{"formula": "CZTSe", "sg": "I-42m", "case": "Co_Cu, 1-in-8 replacement", "xc": "DFT-r2SCAN", "remark": "doubtful: the moment doesn't fit the electron count, so bands are partly filled on this k-mesh", "net magnetic moment of the simulation cell (spin only) [μ_B]": 2.491, "largest atomic spin magnetic moment [μ_B]": 2.264}
{"formula": "La2Pt4PdGa3", "sg": "C222", "case": "Pb_Ga (8-fold site), 1-in-9 replacement", "xc": "DFT-r2SCAN", "ΔE_sub [eV]": 0.49}
{"formula": "In2TeSe", "sg": "Cm", "case": "sheet, 2 layers", "xc": "DFT (LDA)", "electron band mass [m₀]": 0.33}
{"formula": "Hf4Zn5GaAl6", "sg": "Fmmm", "case": "middle pair", "xc": "DFT-HSE06", "remark": "doubtful: the average over energy may be far from the value at the Fermi level itself, and can even change the other way", "density of states within about 0.4 eV of the Fermi energy [states/eV per atom]": 0.229}
{"formula": "La2MnAuN", "sg": "P4/mmm", "case": "V_N^0, supercell size: 30 atoms", "xc": "DFT-r2SCAN", "density of states within about 0.4 eV of the Fermi energy [states/eV per atom]": 0.679, "spin polarisation near the Fermi level [%]": -10.69, "net magnetic moment of the simulation cell (spin only) [μ_B]": 22.92, "largest atomic spin magnetic moment [μ_B]": 3.788}
{"formula": "Sc2Bi2Sb2Te9", "case": "V_Te^0 (site 3 of 9) in a sheet, supercell size: 30 atoms", "xc": "MS1", "remark": "doubtful", "electron affinity (EA) [eV]": 4.56}
{"formula": "titanium monosulfide(1 0 0) surface", "sg": "I41md", "case": "11.2 Å thick layer", "xc": "WC", "remark": "doubtful: the gap is so narrow that the bands may be crossed or inverted", "theoretical lowest direct bandgap [eV]": 0.112}
{"formula": "Cd5ZnS5Te", "sg": "P3m1", "xc": "PBEsol+U", "theoretical energy of the lowest unoccupied state relative to the highest occupied state [eV]": 0.000}